half-Heusler LiMgBi, neutral vacancy on the magnesium sublattice (VMg), pure-element reservoirs, 24-atom supercell | MACE-MPA-0 (machine-learned potential) | ΔEf 1.00 eV
PdNiSi2 (space group Pmc21) | PET-OMat-S (machine-learned potential) | formation energy from the elements -0.49 eV per atom
In4SeS3 (space group Pm-3m) | PET-MAD-S 1.6 (machine-learned potential) | formation energy from the elements -0.57 eV per atom
orthorhombic ordered K0.8Na0.2Cl (010) (space group Immm), d_slab = 12.3 Å | DFT (PBEsol) | electron affinity χ 1.30 eV